DFT results

compound & system & method & remark & result \\
\hline
hydroxylated anatase TiO$_2$(001) surface (4.7 terminal OH/nm²) & surface Ti atom (bonded to 5 O, and to O of the adsorbate; 1.6 Å below the adsorbate-free surface's top heavy atom) beside intact adsorbed O3, surface coverage 0.78 nm⁻² & PBEsol ΔSCF on r²SCAN+rVV10 geometries & the real surface's full reconstruction is left out; its calibration, in a metal, may not carry over; less sure for a transition metal in a compound & Ti 2p3/2 BE (vs. E$_{vac}$ of the adsorbate-free surface, one-point calibration to experiment) 463.03 eV \\
clean (100)-oriented TiN surface & surface Ti atom (bonded to H and 5 N; 0.1 Å above the adsorbate-free surface's top heavy atom) beside the adsorbed product of the step MeOH → OMe* + H* (MeOH dissociates at a bond to H), surface coverage 0.86 nm⁻² & RPBE ΔSCF on r²SCAN+rVV10 geometries & its lab check passed, but had no case like this; the program warned about the relaxation's electronic state; its calibration, in a metal, may not carry over; the product may have lower forms & Ti 2p3/2 core-level binding energy (CLBE, Fermi-level reference, aligned to one measured peak) 454.97 eV \\